At the ωB97X-D3(BJ) level, gaseous TaF5(PMe3)⁻ (doublet, anion of: pentafluoro(trimethylphosphine)tantalum) shows a zero-point vibrational energy (ZPVE) of 3.380 eV.
At the r2SCAN+rVV10//rev-vdW-DF2 level, CH3C(C)C* dissociation to CH2C(C)C* + H* at the (10-15) surface of ruthenium (remark: the same calculation in rev-vdW-DF2 missed its lab check) shows a forward barrier Ea,fwd, referenced to the adsorbed reactant of 0.52 eV.